Simulation summary

Al2GaSbAs2 in P1 was studied in MACE-MPA-0 (machine-learned potential), where its polycrystalline longitudinal sound velocity equals 4.965 km s⁻¹, its speed of sound (shear waves, polycrystal) equals 2.710 km s⁻¹ and its θ_D from elastic constants equals 306.1 K.
Within SevenNet-l3i5 (machine-learned potential), Ta3Te in Pm-3n is found to have a polycrystalline longitudinal sound velocity of 4.271 km s⁻¹, a speed of sound (shear waves, polycrystal) of 2.114 km s⁻¹ and a θ_D from elastic constants of 267.8 K.
Within PET-OMAD-S (machine-learned potential), Zr3Ga in Pm-3n is found to have a polycrystalline longitudinal sound velocity of 4.614 km s⁻¹, a speed of sound (shear waves, polycrystal) of 2.405 km s⁻¹ and a θ_D from elastic constants of 295.0 K.
TaNb2W2Mo in Amm2 was studied in DFT (PBEsol), where its polycrystalline longitudinal sound velocity equals 5.132 km s⁻¹, its speed of sound (shear waves, polycrystal) equals 2.549 km s⁻¹ and its θ_D from elastic constants equals 335.0 K.
Within DFT (PBEsol), Ba2MgCdPt4In2 in C222 is found to have a polycrystalline longitudinal sound velocity of 3.308 km s⁻¹, a speed of sound (shear waves, polycrystal) of 1.479 km s⁻¹ and a θ_D from elastic constants of 174.5 K.
Within PET-OMAD-S (machine-learned potential), CuGaSn in F-43m is found to have a polycrystalline longitudinal sound velocity of 3.541 km s⁻¹, a speed of sound (shear waves, polycrystal) of 1.438 km s⁻¹ and a θ_D from elastic constants of 182.7 K.
Sc4NO3 in Pm-3m was studied in SevenNet-0 (machine-learned potential), where its polycrystalline longitudinal sound velocity equals 7.902 km s⁻¹, its speed of sound (shear waves, polycrystal) equals 3.929 km s⁻¹ and its θ_D from elastic constants equals 585.0 K.
YTiB4 in Pmmm was studied in DFT (r2SCAN), where its polycrystalline longitudinal sound velocity equals 9.542 km s⁻¹, its speed of sound (shear waves, polycrystal) equals 6.109 km s⁻¹ and its θ_D from elastic constants equals 916.4 K.
Experimentally, SrF2 (Fm-3m) has a longitudinal speed of sound of 5.208 km/s (fluorite, 300 K, Hill average of single-crystal constants, ultrasonic pulse), a transverse speed of sound of 2.84 km/s (fluorite, polycrystal) and a Debye temperature of 380 K. cubic SrF2 was studied in DFT (PBEsol), where its polycrystalline longitudinal sound velocity equals 5.245 km s⁻¹, its speed of sound (shear waves, polycrystal) equals 2.815 km s⁻¹ and its θ_D from elastic constants equals 371.5 K.
Within PET-OMat-S (machine-learned potential), Ni6Cu2C in Fm-3m is found to have a polycrystalline longitudinal sound velocity of 5.837 km s⁻¹, a speed of sound (shear waves, polycrystal) of 2.896 km s⁻¹ and a θ_D from elastic constants of 441.8 K.
Mo6GeSi in Pm-3 was studied in PET-MAD-S 1.6 (machine-learned potential), where its polycrystalline longitudinal sound velocity equals 6.381 km s⁻¹, its speed of sound (shear waves, polycrystal) equals 3.718 km s⁻¹ and its θ_D from elastic constants equals 499.4 K.
Within hybrid DFT (HSE06), Sc3OsRuAu in I4/mmm is found to have a polycrystalline longitudinal sound velocity of 4.968 km s⁻¹, a speed of sound (shear waves, polycrystal) of 2.758 km s⁻¹ and a θ_D from elastic constants of 354.0 K.
Al3BP3Sb in Amm2 was studied in DFT (PBEsol), where its polycrystalline longitudinal sound velocity equals 6.937 km s⁻¹, its speed of sound (shear waves, polycrystal) equals 3.964 km s⁻¹ and its θ_D from elastic constants equals 484.0 K.
Within SevenNet-l3i5+D3(BJ) (machine-learned potential), InGaAlP2As in Cm is found to have a polycrystalline longitudinal sound velocity of 5.162 km s⁻¹, a speed of sound (shear waves, polycrystal) of 2.817 km s⁻¹ and a θ_D from elastic constants of 330.7 K.
Within rigid-ion Morse (force field), BaCaGe2O6 in Fm-3m is found to have a polycrystalline longitudinal sound velocity of 7.464 km s⁻¹, a speed of sound (shear waves, polycrystal) of 4.189 km s⁻¹ and a θ_D from elastic constants of 618.3 K.
Within PET-OMat-S (machine-learned potential), RuRhInSn in F-43m is found to have a polycrystalline longitudinal sound velocity of 4.548 km s⁻¹, a speed of sound (shear waves, polycrystal) of 2.164 km s⁻¹ and a θ_D from elastic constants of 281.9 K.
Within MACE-MPA-0 (machine-learned potential), TiMo2Ir in F-43m is found to have a polycrystalline longitudinal sound velocity of 5.509 km s⁻¹, a speed of sound (shear waves, polycrystal) of 2.522 km s⁻¹ and a θ_D from elastic constants of 340.7 K.
Within MACE-MPA-0 (machine-learned potential), Ti2MoAu in Fm-3m is found to have a polycrystalline longitudinal sound velocity of 5.114 km s⁻¹, a speed of sound (shear waves, polycrystal) of 2.290 km s⁻¹ and a θ_D from elastic constants of 304.2 K.
Within PET-OMAD-S (machine-learned potential), NbRhPb in F-43m is found to have a polycrystalline longitudinal sound velocity of 4.264 km s⁻¹, a speed of sound (shear waves, polycrystal) of 2.000 km s⁻¹ and a θ_D from elastic constants of 247.0 K.
Within DFT (r2SCAN), VAg4 in C2/m is found to have a polycrystalline longitudinal sound velocity of 4.068 km s⁻¹, a speed of sound (shear waves, polycrystal) of 2.028 km s⁻¹ and a θ_D from elastic constants of 263.4 K.
Ir10NiPt in I4/mmm was studied in DFT (PBEsol), where its polycrystalline longitudinal sound velocity equals 5.412 km s⁻¹, its speed of sound (shear waves, polycrystal) equals 3.081 km s⁻¹ and its θ_D from elastic constants equals 424.3 K.
As measured, Ba (Im-3m) has a longitudinal speed of sound of 2080 m/s (295 K), a transverse speed of sound of 1160 m/s (W type (bcc)) and a Debye temperature of 110 K (low temperature). Ba in Im-3m was studied in PET-OMAD-S (machine-learned potential), where its polycrystalline longitudinal sound velocity equals 1.867 km s⁻¹, its speed of sound (shear waves, polycrystal) equals 1.151 km s⁻¹ and its θ_D from elastic constants equals 97.65 K.
Within hybrid DFT (HSE06), TiCo3B in Pm-3m is found to have a polycrystalline longitudinal sound velocity of 7.432 km s⁻¹, a speed of sound (shear waves, polycrystal) of 4.065 km s⁻¹ and a θ_D from elastic constants of 620.0 K.
Within HSE12s+SOC, SrHfNbVO8 in Cm is found to have a polycrystalline longitudinal sound velocity of 4.632 km s⁻¹, a speed of sound (shear waves, polycrystal) of 2.580 km s⁻¹ and a θ_D from elastic constants of 339.1 K.
Within DFT (PBEsol), NbW2CN2 in Cm is found to have a polycrystalline longitudinal sound velocity of 7.311 km s⁻¹, a speed of sound (shear waves, polycrystal) of 4.312 km s⁻¹ and a θ_D from elastic constants of 653.7 K.
Within DFT (PBEsol), Co4Al5Si3 in P-43m is found to have a polycrystalline longitudinal sound velocity of 7.003 km s⁻¹, a speed of sound (shear waves, polycrystal) of 3.529 km s⁻¹ and a θ_D from elastic constants of 491.5 K.
Within PET-MAD-S 1.6 (machine-learned potential), MgHg3S4 in P-43m is found to have a polycrystalline longitudinal sound velocity of 3.446 km s⁻¹, a speed of sound (shear waves, polycrystal) of 1.506 km s⁻¹ and a θ_D from elastic constants of 172.6 K.
In2GaAlSb3P in P1 was studied in DFT (PBEsol), where its polycrystalline longitudinal sound velocity equals 4.182 km s⁻¹, its speed of sound (shear waves, polycrystal) equals 2.321 km s⁻¹ and its θ_D from elastic constants equals 250.4 K.
Within DFT (PBEsol), LaInGe in C2/m is found to have a polycrystalline longitudinal sound velocity of 3.875 km s⁻¹, a speed of sound (shear waves, polycrystal) of 2.161 km s⁻¹ and a θ_D from elastic constants of 245.6 K.
RhNiCuGa in F-43m was studied in PET-OMat-S (machine-learned potential), where its polycrystalline longitudinal sound velocity equals 5.105 km s⁻¹, its speed of sound (shear waves, polycrystal) equals 2.388 km s⁻¹ and its θ_D from elastic constants equals 343.5 K.
Within PET-OMat-S (machine-learned potential), Ti6GaSi in Pm-3 is found to have a polycrystalline longitudinal sound velocity of 6.081 km s⁻¹, a speed of sound (shear waves, polycrystal) of 3.255 km s⁻¹ and a θ_D from elastic constants of 430.1 K.
Within DFT (PBEsol), Al4PAsSb2 in Cm is found to have a polycrystalline longitudinal sound velocity of 5.376 km s⁻¹, a speed of sound (shear waves, polycrystal) of 3.014 km s⁻¹ and a θ_D from elastic constants of 340.5 K.